DFT results

Task: estimate the PBEsol on r2SCAN+rVV10 geometries result for a substrate-free ZrO2 film 5 cation layers thick, cut parallel to the (-111) plane of the monoclinic P21/c crystal (with 2 H2O taken up on each face per 44 Å² cell) (remark: not checked against measurements; sensitive to the arrangement of H).
Answer: magnitude of the vacuum-level step across the film 0.00 eV

Q: What does r2SCAN on r2SCAN+rVV10 geometries give for a t-HfO2 (001) slab in vacuum (P42/nmc, 6 cation layers) (indexed on a 3.6 × 3.6 × 5.2 Å cell, with 1 × (O replaced by NH) on each face per 25 Å² cell) (remark: not checked against measurements; it may have no barrier to the lower form; sensitive to the arrangement of H; only metastable)?
A: The magnitude of the vacuum-level step across the film is 0.00 eV.

Q: What does HSE06 on r2SCAN+rVV10 geometries give for a t-Hf0.5Zr0.5O2 (110) slab in vacuum (P42/nmc, 8 cation layers) (indexed on a 3.6 × 3.6 × 5.2 Å cell, Hf and Zr in alternate planes, with 2 H2O taken up on each face per 26 Å² cell) (remark: not checked against measurements; it may have no barrier to the lower form; sensitive to the arrangement of H; only metastable)?
A: The magnitude of the vacuum-level step across the film is 0.00 eV and the change in ionization potential relative to the bare film (from the bulk VBM, averaged over both surfaces) is -1.97 eV.

Q: What does PBEsol on r2SCAN+rVV10 geometries give for a substrate-free ultrathin film of anatase-type TiO2 (parent space group I41/amd, (100) orientation, 8 cation layers) (2×1 cell, with 4 H2O taken up on each face per 72 Å² cell) (remark: not checked against measurements; sensitive to the arrangement of H)?
A: The magnitude of the vacuum-level step across the film is 0.00 eV.